Compound	Space group	Case	Method	Remark	Result	observed
HgCu2Br3I	P1	iodine-site selenium, 1 in 5	WC	doubtful: the moment doesn't fit the electron count, so bands are partly filled on this k-mesh	net spin moment of the cell 0.530 μB; largest spin moment on one atom 0.109 μB	-
In8P5Sb3	P1	antimony-site selenium (site 1 of 3), 1 in 6	r2SCAN meta-GGA	doubtful	substitution energy -0.40 eV	-
Mo6WNb	P4/mmm	-	DFT-LDA	-	density of states within about 0.4 eV of the Fermi level 0.535 states/eV per atom	-
CuAuNi2	I-4m2	-	DFT (PBEsol)	-	longitudinal speed of sound in a polycrystal 4.675 km/s; transverse speed of sound in a polycrystal 2.187 km/s; elastic Debye temperature 317.8 K	-
(1 0 0)-oriented Zn4Pd2Y surface	P4_2/mnm	3.7 Å film	r2SCAN meta-GGA	-	surface energy 1.44 J/m²	-
(11-20)-oriented CdMgS2 surface	R3m	10.2 Å film	DFT (PBEsol)	-	electron affinity 3.92 eV	-
Sr5Mg	R32	(10-10) surface, 6.0 Å film	PET-OMAD-S (machine-learned potential)	-	surface energy 0.27 J/m²	-
(1 1 0)-oriented ZnMgTe2 surface	I-42d	15.5 Å film	PET-OMat-S (machine-learned potential)	-	surface energy 0.27 J/m²	-
WPtAu	P4/nmm	(001) surface, 12.3 Å film	r2SCAN meta-GGA	doubtful	work function 5.08 eV	-
CaPd4Ga2Al	R-3m	neutral Pd vacancy (14-fold site), 32-atom cell, from the pure elements	r²SCAN+rVV10+SOC	-	formation energy 1.72 eV	-
CrBaSeO6	C2	neutral native oxygen interstitial, 27-atom cell	HSE06 hybrid DFT	-	calculated widest gap near the Fermi level 2.609 eV; calculated gap between filled and empty levels 2.609 eV; net spin moment of the cell 6 μB; largest spin moment on one atom 2.153 μB	-
PtCo14Ir	P4/mmm	neutral cobalt vacancy defect (site 1 of 5), 32-atom cell, from the pure elements	DFT (PBEsol)	-	formation energy 2.02 eV	-
RhTaZr2	P4/mmm	-	PET-OMAD-S (machine-learned potential)	-	elastic constant C44 54.47 GPa; Poisson's ratio (Hill average) 0.371; longitudinal speed of sound in a polycrystal 4.310 km/s; transverse speed of sound in a polycrystal 1.949 km/s; elastic Debye temperature 248.0 K	-
AgPt3Cu2Al10	Amm2	-	r2SCAN meta-GGA	-	density of states within about 0.4 eV of the Fermi level 0.321 states/eV per atom	-
InSnAgSe3	Cmcm	-	DFT (PBEsol)	-	formation energy -0.34 eV per atom	-
Pb5InCu4Ti6	Amm2	-	HSE06 hybrid DFT	-	formation energy 0.03 eV per atom	-
(1 0 0)-oriented LaSrGe4 surface	I-4m2	9.0 Å film	DFT (PBEsol)	-	density of states within about 0.2 eV of the Fermi level 0.387 states/eV per atom	-
FeRuSrGe2	I-4m2	-	DFT-LDA	-	density of states within about 0.4 eV of the Fermi level 0.802 states/eV per atom; spin polarisation near the Fermi level -49.14 %; largest spin moment on one atom 2.030 μB	-
Ca2SCl2	R-3m	free-standing 2D crystal, 3 layers	rev-vdW-DF2	-	ionization energy 7.22 eV	-
SrTcO3	-	(110) film, about 10 Å thick (on the ordered crystal's own axes), with Se for the outermost O	HSEsol	-	calculated band gap 0.94 eV	-
HfAlC2	P4/mmm	-	r2SCAN meta-GGA	-	density of states within about 0.2 eV of the Fermi level 0.587 states/eV per atom; mean Fermi velocity 4.459 10⁵ m/s	-
Pt14MnNb	P4/mmm	neutral platinum vacancy defect (site 2 of 5), 32-atom cell	r2SCAN meta-GGA	-	mean outward shift of the defect site's first shell of neighbours -0.042 Å; largest shift of a host atom 0.073 Å	-
VTi3C3N	R3m	-	HSE06 hybrid DFT	-	calculated band gap 0.00 eV	-
HfSrO3	R-3c	hafnium-site vanadium, 1 in 6	DFT (PBEsol)	-	net spin moment of the cell 1 μB; largest spin moment on one atom 0.804 μB	-
TaTi2ZrGe2	P4mm	neutral tantalum vacancy defect, 24-atom cell, from the pure elements	r2SCAN meta-GGA	-	formation energy 2.77 eV	-
GdP5	P2_1/m	gadolinium-site lanthanum, 1 in 6	SOGGA	-	calculated gap between filled and empty levels 0.000 eV	-
HfZr3Ta2N6	Cm	-	HSEsol	-	density of states within about 0.4 eV of the Fermi level 0.275 states/eV per atom	-
AuRbSeS2	C2/c	-	PET-MAD-S 1.6+D3(BJ) (machine-learned potential)	-	lowest optical phonon at the zone centre (negative if imaginary) 12.30 cm⁻¹	-
CaLaPdCu	Amm2	Y substituting for La, 1 in 6	r2SCAN meta-GGA	-	substitution energy -0.08 eV	-
CrB-type NiB	-	-	r2SCAN meta-GGA	-	lattice constant a 2.920 Å; lattice constant b 7.307 Å; lattice constant c 2.962 Å	a = 2.93 Å (oC8, on the paper's own axes)
RbKPdC2	P3m1	B substituting for C (site 2 of 2), 1 in 12	DFT-LDA	doubtful	net spin moment of the cell 1 μB; largest spin moment on one atom 0.302 μB	-
Cu3Al4	R-3m	(11-20) surface, 4.2 Å film	optB88-vdW	doubtful: it includes the strain energy of another functional's geometry	surface energy 1.34 J/m²	-